1. Cl-terminated Si(111) (one Cl per top Si atom) with 6.9 Cl per nm² additionally adsorbed, removal of one surface atom as SiCl3(g), cell area 1.15 nm²: HSE06//r2SCAN+rVV10 (remark: not checked against measurements; a rebuilt layer, which a real surface needn't reach; an upper bound) removal energy at the easiest site found, with any ligands taken from the surface 1.30 eV
2. monoclinic hafnium dioxide (P21/c), O self-interstitial (O(i)), charge -1, spin 1/2, about C1 symmetry, nucleus: Hf with 8 O at 2.05 to 2.37 Å, 2.35 Å from the atom with the most spin: r2SCAN on HSE06 geometries (remark: this charge is never the stable one; the isotropic part lacks core polarization) isotropic hyperfine coupling constant of ¹⁷⁷Hf -9.13 MHz, ¹⁷⁷Hf anisotropic hyperfine parameter b (A∥ = a + 2b) 0.20 MHz
3. ordered In0.125Al0.875N (Cm), substitutional Mo impurity at the Al site (Mo(Al)), chemically ordered alloy, 4b site, 4 N neighbors, mean bond length 1.90 Å: HSE06 (remark: less sure for a partly filled d or f shell; the host's gap may be too narrow) (3+/2+) defect level above the top of the valence band 0.93 eV, (3+/2+) defect level below the bottom of the conduction band 3.62 eV, (2+/+) defect level above the top of the valence band 1.59 eV, (2+/+) defect level below the bottom of the conduction band 2.96 eV, (+/0) defect level above the top of the valence band 3.38 eV, donor ionization energy (+/0) 1.17 eV
4. zinc blende silicon carbide, Zn interstitial defect (Zn(i)), using elemental reference phases for the atomic chemical potentials: HSE06 (remark: a lower state may be missing; not checked against measurements) formation energy with the Fermi level at midgap 5.57 eV, most stable charge state with the Fermi level at midgap 2 e, defect formation energy ΔHD,q (q = +2, EF = EV) 3.34 eV
5. Cu self-adatom on Cu(111) with 25 at.% Ir in the outermost layer: transition-state theory on PBEsol with r2SCAN+rVV10's prefactor (remark: not checked against measurements; the added element's arrangement is assumed) Γ_hop per path in the easiest direction at 25 °C 2.9e+07 s⁻¹, Γ_hop per path in the easiest direction at 100 °C 2.9e+08 s⁻¹, Γ_hop per path in the easiest direction at 250 °C 3.9e+09 s⁻¹, Γ_hop per path in the easiest direction at 400 °C 1.7e+10 s⁻¹
6. In2O3 in the amorphous state, In atom (bonded to 5 O at 2.08 to 2.21 Å) (the highest in coupling of 3 such), pristine structure from quench run 1: r²SCAN (remark: such values missed their lab check, which had only other elements; a learned potential made the glass) ¹¹⁵In NMR quadrupolar coupling parameter C_Q 183 MHz, quadrupolar asymmetry 0.79
7. aqueous [Fe(C2H3N3)(OH)(H2O)4]²⁺, octahedral, sextet, ligand bound by 1 ring N, protonated at ring N; ligand, in any protonation state: 1,2,3-triazole: B3LYP-D4/C-PCM with no outer waters internuclear distance between the most positively charged H and the O bonded to it 0.972 Å, E_ZPE 453.5 kJ/mol, iron coordination number (CN) 6
8. amorphous InGaZnO4 with a low mass density of 4.75 g cm⁻³, In atom (with a share of the trapped electrons; neighbours O at 2.14, 2.16, 2.45 and 2.48 Å; nearest metal In at 2.97 Å; 2.95 Å from the defect) at interstitial H (charge -1; as a hydroxyl; nearest metals Zn at 2.5 Å, In at 2.8 Å, Ga at 2.9 Å, In at 2.9 Å and Ga at 3.5 Å): LAK ΔSCF on r2SCAN geometries (remark: not checked against measurements; a learned potential made the glass; it may ionize in a larger cell; metals trap two of the electrons, and in HSE06 such forms are almost never as stable as charge +1; includes a lasting rearrangement of the glass; without the cell's charged background, about 0.2 eV higher per unit of positive charge) In 3d binding energy relative to the average for indium in the defect-free film -0.63 eV
9. pentatitanium trisilicide (P63/mcm), vacancy-mediated Al diffusion, at a Ti lattice site with a paired Ti vacancy, rich limits bounded by the pure elements or by spontaneously forming vacancies, no competing compounds included: PBEsol on r2SCAN geometries (remark: the same calculation in r2SCAN missed its lab check; diffusion in real samples may be far faster) activation energy of diffusion with equilibrium vacancies, Ti-rich 5.41 eV, activation energy of diffusion with equilibrium vacancies, Si-rich 4.06 eV
10. the gas-phase ligand exchange SiCl4 + SiH2I2 → SiCl3I + SiH2ClI: transition-state theory with Eckart tunneling on ωB97M-V//ωB97X-D3(BJ) (remark: not checked against measurements) log10 k at 100 °C (high-pressure limit, k in cm³ molecule⁻¹ s⁻¹) -40.9, log10 k at 200 °C (high-pressure limit, k in cm³ molecule⁻¹ s⁻¹) -35.4, log10 k at 300 °C (high-pressure limit, k in cm³ molecule⁻¹ s⁻¹) -31.8, log10 k at 400 °C (high-pressure limit, k in cm³ molecule⁻¹ s⁻¹) -29.2
11. fourth transition state in the aqueous cleavage of the Si-O bond of SiF3-OSiH3 (a cluster model of SiO2) by F⁻, 3 further explicit waters, etchant at 1 mol/L, associative path; at this point: Si-O breaks: B3LYP-D4/C-PCM length of the Si–O bond to the leaving group 2.832 Å, imaginary frequency magnitude 63 cm^-1
12. thermal ALD of Ir on Ir(111) from IrCp(CO)2, then HI, then H2, doses: 10 Pa for 2 s then 100 Pa for 10 s then 100 Pa for 10 s, with 5 s purges: a mean-field microkinetic model on r2SCAN+rVV10//rev-vdW-DF2 (worse than guessing on published processes) (remark: this model missed its lab check; the precursor already loosens a ligand as it lands; the model has no sink for the precursor's carbon, so any that stays limits growth; no growth of Ir; that may be false, as this functional puts deposition too far uphill) net growth per cycle (GPC) of Ir at 100 °C 0.00 atoms/nm², net growth per cycle (GPC) of Ir at 200 °C 0.019 atoms/nm²
13. Si_W in a-W4N, mean value over the sites sampled: r²SCAN (remark: not checked against measurements; a learned potential made the glass) substitutional defect formation energy (bulk Si and bulk W reservoirs) -0.46 eV
14. amorphous In-Ga oxide (In:Ga = 2:1), In atom (neighbours O at 2.06, 2.08, 2.14, 2.25 and 2.38 Å; nearest metal In at 3.19 Å; 2.09 Å from the defect) at an O vacancy (charge +1; the missing O was bonded to 4 In; nearest metals In at 2.1 Å, In at 2.1 Å, In at 2.4 Å, In at 2.4 Å and Ga at 3.8 Å): HSE06 on r2SCAN geometries (remark: not checked against measurements; a learned potential made the glass; it may ionize in a larger cell; this method's Ga and In couplings were 30 to 70% too small in two measured radicals; the isotropic part lacks core polarization) ¹¹⁵In Fermi contact hyperfine coupling 1034 MHz, smallest-magnitude principal value of the ¹¹⁵In hyperfine tensor 986 MHz, ¹¹⁵In hyperfine interaction along the principal axis of second-strongest coupling 990 MHz, largest-magnitude eigenvalue of the In-115 hyperfine matrix 1127 MHz
15. clean C54-TiSi2(001), Cl atom (bonded to Zr, and to Ti of the surface; Cl-Zr 2.51 Å, Cl-surface Ti 2.45 Å; one of 2 alike) of intact adsorbed ZrCl4, surface coverage 0.64 nm⁻²: RPBE ΔSCF on r2SCAN+rVV10 geometries (remark: its lab check passed, but had no case like this; the thin slab distorts; the surface is metastable, as it has a lower form; partly dissociated, with a bond stretched by over 18%) Cl 2p3/2 binding energy (referenced to the Fermi level, calibrated to one measured line) 199.18 eV
16. TS geometry for migration of atomic oxygen into the Al3Sc(111) surface terminated by both Al and Sc, the most weakly bound atom of an adsorbed layer of 10.3 O atoms/nm² (9 per cell), with the others left on the surface, between its most stable site up to 2.15 Å deep and that 2.15 to 4.3 Å deep: rev-vdW-DF2 (remark: the layer reconstructs the surface, and other reconstructions may be lower) largest shift in a host atom's position caused by all oxygen atoms in the cell 0.75 Å, host deformation energy E_def (per cell, all O atoms combined) 1.96 eV
17. wurtzite GaN (P63mc), In on Ga's site, neutral, 1e20 defects/cm³, averaged over directions: r2SCAN + T-matrix and Boltzmann transport (remark: this method missed its lab check) phonon thermal conductivity kph at room temperature for a Casimir length of 20 nm 18.1 W/(m·K), phonon thermal conductivity kph at room temperature for a Casimir length of 100 nm 43.0 W/(m·K), phonon thermal conductivity kph at room temperature for a Casimir length of 1000 nm 85.9 W/(m·K)
18. an isolated pair of neutral H and Y atoms, lowest electronic state found, the interaction energy over the bare nuclei's repulsion: scalar-relativistic r2SCAN (remark: not checked against measurements) screening function Φ(R = 1.2 Å) 0.00567, screening function Φ(R = 1.3 Å) 0.00175, screening function Φ(R = 1.4 Å) -0.00140, screening function Φ(R = 1.5 Å) -0.00390
19. asymmetric 40.5° grain boundary (5 -14 3)/(-5 -13 6) (Σ23) in fcc Au: LAK + Landauer transport (remark: the same calculation in r2SCAN missed its lab check; a form of nearly equal energy has another resistance) AR 0.236 fΩ m², mean reflection coefficient for electrons 17.1 %, Landauer conductance divided by cross-sectional area 0.7254 ×10¹⁵ S/m²
20. gas-phase ion-pair formation e⁻ + BMe2(NHtBu) → BMe(NHtBu)⁺ + CH3⁻ + e⁻: ωB97M-V//ωB97X-D3(BJ) (remark: not checked against measurements) thermochemical threshold at 0 K 9.73 eV
21. gas-phase dissociation PH2(SMe) → PH(SMe) + H: PBE0-D3(BJ)//ωB97X-D3(BJ) (remark: not checked against measurements) energy required to break the bond at T = 0 K 2.99 eV
22. rutile germanium oxide, substitutional B impurity at the O site (B(O)): DD-RSH-CAM (remark: the host's gap may be too wide) (+/−) defect level above the top of the valence band 4.43 eV, (+/−) defect level below the bottom of the conduction band 0.80 eV
23. Ge(100)-p(2×2) + 1.6 HCl/nm², adsorbed on the bare buckled-dimer surface, cell area 1.28 nm²: RPBE//r2SCAN+rVV10 (remark: r2SCAN+rVV10 missed its lab check on level shifts) vacuum potential energy step change from the unmodified surface, relative to the deep-slab potential 0.55 eV
24. Mo3Al (Pm-3n), jump of one host Al atom into a neighboring Al vacancy, 4.28 Å jump with fractional vector 0.5, 0.5, 0.5: LAK + a wind-force scattering model (remark: the same calculation in r2SCAN missed its lab check; the scattering model may not suit this case; its sign is often wrong in transition metals) electron-wind coefficient K = Z*_wind ρ for current along the jump (negative for a push along the electron flow) 159 μΩ cm
25. CaNi2P2 (I4/mmm), single-crystalline, (111) top surface, in-plane current with I ⟂ [1-10], specularity parameter p = 0 at all surfaces: r2SCAN + a Boltzmann size-effect model (remark: not checked against measurements; its bulk resistivity comes from a calculation that missed its lab check) square-wire resistivity at 295 K and 5 nm linewidth 28.6 μΩ cm, square-wire resistivity at 295 K and 10 nm linewidth 19.0 μΩ cm, square-wire resistivity at 295 K and 20 nm linewidth 14.3 μΩ cm
26. gaseous Fe(PF3), name: (trifluorophosphine)iron: B2GP-PLYP-D3(BJ)//ωB97X-D3(BJ) (remark: the triplet is spin-contaminated, so the true gap may differ much; a ground state's spin is unsure) relative electronic energy of the triplet (quintet = 0) 0.15 eV
27. w-aluminum nitride, aluminum–nitrogen divacancy (V(Al)–V(N)), charge -1, spin 1/2, about Cs symmetry, nucleus: Al with 4 N at 1.87 to 1.93 Å, 5.05 Å from the atom with the most spin, mean of 2 alike: r2SCAN on HSE06 geometries (remark: the isotropic part lacks core polarization) isotropic ²⁷Al HFCC 7.14 MHz, axial hyperfine coupling constant b of ²⁷Al with A∥ = a + 2b 0.84 MHz
28. interstitial Mo in amorphous GeO2, EF − E_VBM = Eg/2: HSE06 on r2SCAN geometries (remark: not checked against measurements; a learned potential made the glass; a higher charge may be more stable) ground-state charge state 1 e
29. Al_Ta in a-Ru37Ta37N26, mean value over the sites sampled: r²SCAN (remark: not checked against measurements; a learned potential made the glass; only 2 sites gave a value) substitutional defect formation energy (bulk Al and bulk Ta reservoirs) 0.76 eV
30. wz-AlN:Mg,Ta with 8.33% Mg and 4.17% Ta as percentages of all cation sites, fully relaxed, single Al42Mg4Ta2N48 SQS: PBEsol static dielectric constant perpendicular to c at fixed strain 8.66, static dielectric constant parallel to c at constant strain, ε∥^S 10.51
31. Ru(10-15) with adsorbed CH2NH2: rev-vdW-DF2 net Bader charge of the adsorbate -0.09 e, work function change upon adsorption at one adsorbate per 1.35 nm² -0.54 eV, highest harmonic wavenumber of the adsorbate 3402 cm^-1
32. gaseous V(NH2)4⁺, singlet, cation of: tetraamidovanadium: ωB97X-D3(BJ) V–N distance (center to ligand) 1.783 Å, smallest N–V–N bond angle 109 degrees, largest nitrogen–vanadium–nitrogen bond angle 110 degrees